We ran PBE+D3(BJ) on a sheet of ZnSiCS [R3m] (3 layers) and found that its mean nearest-neighbour distance is 1.955 angstrom, its vertical distance between the top and bottom atoms is 15.01 angstrom and its mean layer spacing is 5.915 angstrom.
When Zn₂SnGeN₄ [Pc] is calculated with PET-OMAD-S+D3(BJ) (machine-learned potential), the bulk elastic modulus is 164 GPa.
When a (101) slab of manganese distannide (MnSn₂) [I4/mcm] (4.1 Å film) is calculated with GGA-PBEsol, the mean nearest-neighbour distance is 2.629 angstrom, the geometric slab thickness excluding atomic radii is 2.770 angstrom and the smallest interatomic separation is 2.564 angstrom.
We ran GGA-PBEsol on Rh₃Si₂ (0001) [P3̄m1] (10.1 Å film) and found that its WF is 4.64 eV.
When Zn₂SiGeAs₄ [I4̄] is calculated with HSE, the calculated widest gap in the density of states around EF is 1.557 eV and the calculated ε(lowest unoccupied) − ε(highest occupied) is 1.557 eV.
When GaAl₃N₄ (010) [Cm] (7.8 Å film) is calculated with HSE06@PBE, the electron affinity χ is 2.86 eV.
When Al₂CTe (112̄0) [R3m] (9.2 Å film) is calculated with SevenNet-0 (machine-learned potential), the surface energy σ is 0.38 J/m².
When the (110) surface of CoPtNi [I4mm] (5.6 Å film) is calculated with GGA-PBEsol, the mean nearest-neighbour distance is 2.435 angstrom, the geometric slab thickness excluding atomic radii is 3.789 angstrom and the smallest interatomic separation is 2.350 angstrom.
We ran rSCAN on Ta3Nb3V2N8 [P3m1] and found that its mean density of states in a window of roughly ±0.4 eV centred on EF is 0.105 states/eV per atom.
We ran SevenNet-l3i5 (machine-learned potential) on NiCuAl3 [P-3m1] and found that its formation energy per atom is -0.43 eV per atom.
When a neutral Se-site vacancy (V(Se)) (next to 3 Mn and 1 Zn) in MnZnSe₂ [R3m] (28-atom cell) is calculated with GGA-PBE (remark: not the ground state), the total magnetization of the cell is 35 Bohr magnetons and the largest local magnetic moment (spin contribution) is 4.729 Bohr magnetons.
We ran HSE on Na₃Cl₂Br (112̄0) [P6̄m2] (8.0 Å film) and found that its VBM depth below vacuum is 7.47 eV.
We ran LDA on Cs2CdCl2F2 [I4/mmm] and found that its direction-averaged hole mass mh (harmonic mean) is 0.803 m_0.
We ran GGA-PBE on a thin film exposing the (112̄0) face of Ga₃Al₂Sb₅ (about 9 Å thick ({110} on the underlying cubic axes), with As for the outermost Sb) and found that its calculated energy band gap is 0.73 eV.
When a neutral Sn-site vacancy (V(Sn)) in GeSiCSn [P3m1] (36-atom cell, from the pure elements) is calculated with PET-OMAD-S (machine-learned potential), the energy of formation is 4.13 eV.
When CsZrBr₃ [P6₃/mmc] is calculated with GGA-PBEsol, the lattice parameter a is 7.957 angstrom, the length of lattice vector c is 5.730 angstrom, the calculated density is 4.903 g/cc, the mean nearest-neighbour distance is 2.938 angstrom and the smallest interatomic separation is 2.765 angstrom.
When Hg substituting for Al (Hg(Al)) (site 1 of 3) in InAlN₂ [P3m1] (1 in 9) is calculated with GGA-PBE, the substitution energy E_sub is 5.57 eV.
When the (001) surface of Sc2AlN3 [I4/mmm] (6.5 Å film) is calculated with SevenNet-l3i5 (machine-learned potential), the surface energy σ is 0.78 J/m².
When a neutral S-on-Hf antisite (S(Hf)) in a sheet of hafnium disulphide (HfS₂) (36-atom cell) is calculated with LDA (remark: doubtful), the mean radial shift ⟨Δr⟩ of the defect's first neighbours (negative if inward) is -0.097 angstrom.
When Cl substituting for Se (site 2 of 6) in a sheet of Zr3HfSe8 (1 in 24) is calculated with PET-MAD-S 1.6 (machine-learned potential), the substitution energy E_sub is -0.74 eV.
We ran LDA on Fe₃Co (010) [Cmmm] (6.0 Å film) and found that its mean density of states in a window of roughly ±0.2 eV centred on EF is 1.046 states/eV per atom, its spin polarisation near the Fermi level is -51.54 % and its largest local magnetic moment (spin contribution) is 2.658 Bohr magnetons.
We ran PBE+D3(BJ) on an isolated sheet of vulcanite (copper(II) telluride) (2 layers) and found that its WF is 4.33 eV.
We ran HSE on the (110) surface of zinc-blende AlAs [F-43m] (10.1 Å film) and found that its electron affinity χ is 4.34 eV. Measurements on AlAs (F-43m) find an electron affinity of 3.5 eV (approximate value).
When Al substituting for Fe (Al(Fe)) (next to 4 Co, 4 Fe and 4 Pt) in Fe₃CoPtNi [P4mm] (16.7% Al) is calculated with r²SCAN, the mean density of states in a window of roughly ±0.4 eV centred on EF is 0.619 states/eV per atom, the spin polarisation near the Fermi level is -57.19 %, the total magnetization of the cell is 20.8 Bohr magnetons and the largest local magnetic moment (spin contribution) is 3.211 Bohr magnetons.
We ran LDA on Al substituting for Cd in Mg2SnCdSe4 [P4/mmm] (1 in 4) (remark: doubtful: it includes the strain energy of another functional's geometry) and found that its substitution energy E_sub is -0.19 eV.
We ran PBE+D3(BJ) on a neutral Na-site vacancy (V(Na)) in rock-salt sodium iodide (32-atom cell, Na-rich) and found that its energy of formation is 3.75 eV.
When SrMgSe₂ [P4/mmm] is calculated with GGA-PBEsol, the V/N is 25.7 Å³ per atom.
When the (100) surface of α-cristobalite-like CO2 [P41212] (6.0 Å film) is calculated with LDA, the electron affinity χ is 3.93 eV.
When Al₂InGa₃As₆ [P31m] is calculated with GGA-PBEsol, the calculated energy band gap is 0.41 eV.
We ran GGA-PBE on vanadium substituting for Zr (site 1 of 2) in a sheet of Zr₂N₂ClBr (1 in 8) (remark: doubtful) and found that its WF is 5.07 eV.
We ran GGA-PBEsol on HfTiZr₂O₈ [C222] and found that its V/N is 13.4 Å³ per atom.
When face-centered cubic thorium (110) (7.0 Å film) is calculated with r²SCAN+SOC (remark: doubtful: it includes the strain energy of another functional's geometry), the surface energy σ is 1.36 J/m².